Computed values

## orthorhombic CsPbBr₃
r2SCAN results
density: 5.00 g/cc
energy relative to competing phases: -9 meV atom⁻¹
atomisation energy per atom: 3.00 eV/atom
expt.: density = 4.87 g/cm³ (orthorhombic, 300 K)